Simulation summary

a-InZnO (In:Zn = 1:2), O atom (bonded to 1 In and 3 Zn at 1.99 to 2.24 Å), non-defective cell, melt-quench realization 6 / DFT-r2SCAN (remark: such values missed their lab check; a learned potential made the glass) / quadrupole coupling C_Q of ¹⁷O 2.28 MHz / field-gradient asymmetry η 0.27
a-In–Ga–Zn–O with cation ratio In:Ga:Zn = 2:1:1, O atom (bonded to 2 Ga and 2 Zn; 2.30 Å from the defect) at an O vacancy with one H 2.9 Å away (charge -1; as H on metal; the missing O was bonded to 2 In, 1 Ga and 1 Zn; the metals nearest to the vacant site are Ga at 1.6 Å, In at 1.9 Å, Zn at 2.3 Å, In at 2.3 Å and Zn at 3.0 Å) / LAK on r2SCAN geometries (remark: such values missed their lab check; a learned potential made the glass; it may ionize in a larger cell; metals trap two of the electrons, and in HSE06 such forms are almost never as stable as charge +1) / quadrupole coupling C_Q of ¹⁷O 2.01 MHz
amorphous Ga2O3, O atom (bonded to 3 Ga; 2.76 Å from the defect) at an O vacancy holding two H (charge +2; as one H on metal and a hydroxyl; the missing O was bonded to 3 Ga; nearest metals Ga at 1.9 Å, Ga at 2.3 Å, Ga at 2.5 Å, Ga at 2.7 Å and Ga at 2.9 Å) / HSE06 on r2SCAN geometries (remark: such values missed their lab check; a learned potential made the glass) / quadrupole coupling C_Q of ¹⁷O 4.87 MHz
a-InGaO (In:Ga = 3:1), O atom (bonded to 3 In and 1 Ga at 1.94 to 2.34 Å), non-defective cell, melt-quench realization 8 / HSE06 on r2SCAN geometries (remark: such values missed their lab check; a learned potential made the glass) / quadrupole coupling C_Q of ¹⁷O 2.92 MHz
a-In–Ga–Zn–O with cation ratio In:Ga:Zn = 2:1:3, O atom (bonded to 2 In, 1 Ga and 1 Zn at 1.84 to 2.36 Å), non-defective cell, melt-quench realization 5 / DFT-r2SCAN (remark: such values missed their lab check; a learned potential made the glass) / quadrupole coupling C_Q of ¹⁷O 2.32 MHz / field-gradient asymmetry η 0.68
amorphous InGaZnO4 (cooled at 3 K/ps), O atom (bonded to 2 Ga and 1 Zn; 3.83 Å from the defect) at an O vacancy holding two H (charge 0; as two H on metals; the missing O was bonded to 2 In and 2 Zn; nearest metals In at 2.0 Å, Zn at 2.0 Å, Zn at 2.2 Å, In at 2.7 Å and Ga at 3.3 Å) / DFT-r2SCAN (remark: such values missed their lab check; a learned potential made the glass) / quadrupole coupling C_Q of ¹⁷O 4.62 MHz / field-gradient asymmetry η 0.39
a-In–Ga–Zn–O with cation ratio In:Ga:Zn = 5:1:6, O atom (bonded to 1 In, 1 Ga and 1 Zn; 2.85 Å from the defect) at an O vacancy with one H 2.7 Å away (charge -1; as H on metal; the missing O was bonded to 2 In and 2 Zn; the metals nearest to the vacant site are In at 1.7 Å, Zn at 1.9 Å, In at 2.0 Å, Zn at 2.7 Å and Ga at 3.6 Å) / HSE06 on r2SCAN geometries (remark: such values missed their lab check; a learned potential made the glass; it may ionize in a larger cell; metals trap two of the electrons, and in HSE06 such forms are almost never as stable as charge +1; the sign means little, as η is near 1) / quadrupole coupling C_Q of ¹⁷O 5.31 MHz
amorphous In-Ga oxide (In:Ga = 1:5), O atom (bonded to 3 Ga; 3.95 Å from the defect) at interstitial H (charge -1; as a hydroxyl; nearest metals In at 2.5 Å, Ga at 2.6 Å, Ga at 2.6 Å, In at 3.0 Å and Ga at 3.2 Å) / DFT-r2SCAN (remark: such values missed their lab check; a learned potential made the glass; metals trap two of the electrons, and in HSE06 such forms are almost never as stable as charge +1) / quadrupole coupling C_Q of ¹⁷O 4.91 MHz / field-gradient asymmetry η 0.38
a-GaZnO (Ga:Zn = 1:1), O atom (bonded to 3 Ga and 1 Zn at 1.89 to 2.15 Å), non-defective cell, melt-quench realization 8 / DFT-r2SCAN (remark: such values missed their lab check; a learned potential made the glass) / quadrupole coupling C_Q of ¹⁷O -3.03 MHz / field-gradient asymmetry η 0.81
amorphous In-Ga-Zn oxide (In:Ga:Zn = 3:2:1), O atom (bonded to 3 In; 3.33 Å from the defect) at interstitial H (charge -1; as a hydroxyl; nearest metals Ga at 2.5 Å, In at 2.7 Å, In at 2.9 Å, In at 2.9 Å and In at 3.0 Å) / LAK on r2SCAN geometries (remark: such values missed their lab check; a learned potential made the glass; it may ionize in a larger cell; metals trap two of the electrons, and in HSE06 such forms are almost never as stable as charge +1; includes a lasting rearrangement of the glass) / quadrupole coupling C_Q of ¹⁷O 5.03 MHz
a-In–Ga–Zn–O with cation ratio In:Ga:Zn = 1:3:2, O atom (bonded to 2 Ga and 1 Zn; 3.92 Å from the defect) at interstitial H (charge -1; as H on metal; nearest metals Zn at 1.7 Å, Zn at 1.7 Å, Ga at 2.6 Å, Ga at 3.0 Å and Zn at 3.6 Å) / LAK on r2SCAN geometries (remark: such values missed their lab check; a learned potential made the glass; usually not the lowest form at this charge) / quadrupole coupling C_Q of ¹⁷O 5.15 MHz
amorphous In-Ga-Zn oxide (In:Ga:Zn = 2:3:1), O atom (bonded to 1 In, 1 Ga and 1 Zn; 3.51 Å from the defect) at interstitial H (charge -1; as a hydroxyl; nearest metals Zn at 2.3 Å, Ga at 2.5 Å, In at 2.7 Å, In at 3.0 Å and Ga at 3.1 Å) / HSE06 on r2SCAN geometries (remark: such values missed their lab check; a learned potential made the glass; it may ionize in a larger cell; metals trap two of the electrons, and in HSE06 such forms are almost never as stable as charge +1; includes a lasting rearrangement of the glass) / quadrupole coupling C_Q of ¹⁷O 4.02 MHz
amorphous In-Ga-Zn oxide (In:Ga:Zn = 1:2:1), O atom (bonded to 2 Ga and 1 Zn; 3.88 Å from the defect) at an O vacancy holding one H (charge -1; as H on metal; the missing O was bonded to 2 In, 1 Ga and 1 Zn; nearest metals Zn at 1.9 Å, In at 2.3 Å, In at 2.3 Å, Ga at 2.5 Å and In at 3.4 Å) / LAK on r2SCAN geometries (remark: such values missed their lab check; a learned potential made the glass; it may ionize in a larger cell; metals trap two of the electrons, and in HSE06 such forms are almost never as stable as charge +1) / quadrupole coupling C_Q of ¹⁷O 4.43 MHz
a-In–Ga–Zn–O with cation ratio In:Ga:Zn = 2:1:2, O atom (bonded to 1 In and 3 Zn; 2.99 Å from the defect) at an O vacancy with one H 2.9 Å away (charge -1; as H on metal; the missing O was bonded to 2 Ga and 1 Zn; the metals nearest to the vacant site are In at 2.1 Å, In at 2.1 Å, Zn at 2.2 Å, Zn at 3.3 Å and Ga at 3.4 Å) / DFT-r2SCAN (remark: such values missed their lab check; a learned potential made the glass; it may ionize in a larger cell; metals trap two of the electrons, and in HSE06 such forms are almost never as stable as charge +1; includes a lasting rearrangement of the glass) / quadrupole coupling C_Q of ¹⁷O -1.42 MHz / field-gradient asymmetry η 0.89
a-In–Ga–Zn–O with cation ratio In:Ga:Zn = 1:3:6, O atom (bonded to 1 Ga and 2 Zn; to 1 In, 1 Ga and 1 Zn without the defect; 2.77 Å from the defect) at an O vacancy holding one H (charge -1; as H on metal; the missing O was bonded to 1 Ga and 2 Zn; nearest metals Ga at 1.8 Å, Zn at 1.9 Å, Zn at 2.5 Å, Ga at 2.9 Å and Zn at 3.4 Å) / HSE06 on r2SCAN geometries (remark: such values missed their lab check; a learned potential made the glass; it may ionize in a larger cell; metals trap two of the electrons, and in HSE06 such forms are almost never as stable as charge +1) / quadrupole coupling C_Q of ¹⁷O 5.54 MHz
a-In–Ga–Zn–O with cation ratio In:Ga:Zn = 1:4:1, O atom (bonded to 3 Ga; 3.60 Å from the defect) at an O vacancy (charge +2; the missing O was bonded to 2 Ga and 1 Zn; nearest metals Ga at 2.3 Å, Zn at 2.4 Å, Ga at 2.6 Å, Ga at 3.5 Å and Ga at 3.6 Å) / HSE06 on r2SCAN geometries (remark: such values missed their lab check; a learned potential made the glass) / quadrupole coupling C_Q of ¹⁷O 5.90 MHz
a-InZnO (In:Zn = 1:5), O atom (bonded to 4 Zn; 2.72 Å from the defect) at an O vacancy (charge +2; the missing O was bonded to 4 Zn; nearest metals Zn at 1.7 Å, Zn at 2.4 Å, Zn at 2.7 Å, Zn at 2.9 Å and In at 3.1 Å) / DFT-r2SCAN (remark: such values missed their lab check; a learned potential made the glass; includes a lasting rearrangement of the glass) / quadrupole coupling C_Q of ¹⁷O -2.44 MHz / field-gradient asymmetry η 0.38
a-InGaO (In:Ga = 1:2), O atom (bonded to 2 In and 2 Ga at 1.97 to 2.25 Å), non-defective cell, melt-quench realization 7 / DFT-r2SCAN (remark: such values missed their lab check; a learned potential made the glass) / quadrupole coupling C_Q of ¹⁷O -2.11 MHz / field-gradient asymmetry η 0.66
a-GaZnO (Ga:Zn = 5:1), O atom (bonded to 3 Ga at 1.86 to 1.88 Å), non-defective cell, melt-quench realization 7 / HSE06 on r2SCAN geometries (remark: such values missed their lab check; a learned potential made the glass) / quadrupole coupling C_Q of ¹⁷O 6.34 MHz
a-In–Ga–Zn–O with cation ratio In:Ga:Zn = 3:1:1, O atom (bonded to 3 In and 1 Ga; 2.73 Å from the defect) (the lower in coupling of 2 such) at an O vacancy (charge +2; the missing O was bonded to 4 In; nearest metals In at 2.2 Å, In at 2.6 Å, In at 2.7 Å, In at 3.1 Å and In at 3.6 Å) / HSE06 on r2SCAN geometries (remark: such values missed their lab check; a learned potential made the glass) / quadrupole coupling C_Q of ¹⁷O -2.85 MHz
a-InGaO (In:Ga = 1:1), O atom (bonded to 3 Ga at 1.85 to 2.04 Å), non-defective cell, melt-quench realization 7 / DFT-r2SCAN (remark: such values missed their lab check; a learned potential made the glass) / quadrupole coupling C_Q of ¹⁷O 4.64 MHz / field-gradient asymmetry η 0.62
a-InGaO (In:Ga = 2:1), O atom (bonded to 2 In and 2 Ga at 1.86 to 2.39 Å), non-defective cell, melt-quench realization 4 / HSE06 on r2SCAN geometries (remark: such values missed their lab check; a learned potential made the glass) / quadrupole coupling C_Q of ¹⁷O -3.92 MHz
a-GaZnO (Ga:Zn = 2:1), O atom (bonded to 2 Ga and 1 Zn at 1.81 to 1.99 Å), non-defective cell, melt-quench realization 4 / DFT-r2SCAN (remark: such values missed their lab check; a learned potential made the glass) / quadrupole coupling C_Q of ¹⁷O 5.04 MHz / field-gradient asymmetry η 0.57
a-In–Ga–Zn–O with cation ratio In:Ga:Zn = 1:1:4, O atom (bonded to 1 In and 2 Ga at 1.83 to 2.18 Å), non-defective cell, melt-quench realization 6 / HSE06 on r2SCAN geometries (remark: such values missed their lab check; a learned potential made the glass) / quadrupole coupling C_Q of ¹⁷O 4.47 MHz
amorphous In-Zn oxide (In:Zn = 2:1), O atom (bonded to 3 In; 2.98 Å from the defect) at an O vacancy (charge +2; the missing O was bonded to 3 In; nearest metals In at 2.3 Å, In at 2.3 Å, In at 2.4 Å, Zn at 3.1 Å and In at 3.6 Å) / HSE06 on r2SCAN geometries (remark: such values missed their lab check; a learned potential made the glass) / quadrupole coupling C_Q of ¹⁷O 6.11 MHz
a-InZnO (In:Zn = 1:3), O atom (bonded to 2 In and 2 Zn at 1.97 to 2.27 Å), non-defective cell, melt-quench realization 5 / DFT-r2SCAN (remark: such values missed their lab check; a learned potential made the glass) / quadrupole coupling C_Q of ¹⁷O -2.48 MHz / field-gradient asymmetry η 0.66
a-In–Ga–Zn–O with cation ratio In:Ga:Zn = 1:1:2, O atom (bonded to 2 In and 2 Zn; 2.62 Å from the defect) at interstitial H (charge -1; as a hydroxyl; nearest metals Zn at 2.2 Å, In at 2.4 Å, Zn at 2.4 Å, Zn at 2.7 Å and Zn at 3.0 Å) / HSE06 on r2SCAN geometries (remark: such values missed their lab check; a learned potential made the glass; it may ionize in a larger cell; metals trap two of the electrons, and in HSE06 such forms are almost never as stable as charge +1) / quadrupole coupling C_Q of ¹⁷O -2.00 MHz
a-In–Ga–Zn–O with cation ratio In:Ga:Zn = 10:1:1, O atom (bonded to 3 In and 1 Ga; 3.62 Å from the defect) at an O vacancy with one H 3.3 Å away (charge -1; as H on metal; the missing O was bonded to 2 Ga and 1 Zn; the metals nearest to the vacant site are Ga at 1.6 Å, In at 2.0 Å, Ga at 2.2 Å, Zn at 3.3 Å and In at 3.7 Å) / DFT-r2SCAN (remark: such values missed their lab check; a learned potential made the glass; it may ionize in a larger cell; metals trap two of the electrons, and in HSE06 such forms are almost never as stable as charge +1; includes a lasting rearrangement of the glass) / quadrupole coupling C_Q of ¹⁷O 1.94 MHz / field-gradient asymmetry η 0.55
amorphous In-Zn oxide (In:Zn = 5:1), O atom (bonded to 2 In and 1 Zn; 2.54 Å from the defect) at an O vacancy holding one H (charge +1; as H on metal; the missing O was bonded to 4 In; nearest metals In at 2.0 Å, In at 2.4 Å, In at 2.4 Å, In at 2.9 Å and In at 3.4 Å) / LAK on r2SCAN geometries (remark: such values missed their lab check; a learned potential made the glass) / quadrupole coupling C_Q of ¹⁷O 5.77 MHz
a-GaZnO (Ga:Zn = 1:2), O atom (bonded to 3 Zn at 1.90 to 1.91 Å), non-defective cell, melt-quench realization 3 / DFT-r2SCAN (remark: such values missed their lab check; a learned potential made the glass) / quadrupole coupling C_Q of ¹⁷O 4.12 MHz / field-gradient asymmetry η 0.88
a-In–Ga–Zn–O with cation ratio In:Ga:Zn = 4:1:1, O atom (bonded to 4 In; 3.00 Å from the defect) at interstitial H (charge -1; as H on metal; nearest metals In at 1.8 Å, In at 3.1 Å, In at 3.4 Å, In at 3.5 Å and In at 3.5 Å) / HSE06 on r2SCAN geometries (remark: such values missed their lab check; a learned potential made the glass; usually not the lowest form at this charge) / quadrupole coupling C_Q of ¹⁷O 1.43 MHz
amorphous Ga-Zn oxide (Ga:Zn = 1:5), O atom (bonded to 2 Ga and 1 Zn; 2.66 Å from the defect) at interstitial H (charge -1; as H on metal; nearest metals Zn at 1.6 Å, Ga at 1.7 Å, Ga at 3.1 Å, Zn at 3.2 Å and Zn at 3.4 Å) / LAK on r2SCAN geometries (remark: such values missed their lab check; a learned potential made the glass; usually not the lowest form at this charge; the sign means little, as η is near 1) / quadrupole coupling C_Q of ¹⁷O 4.43 MHz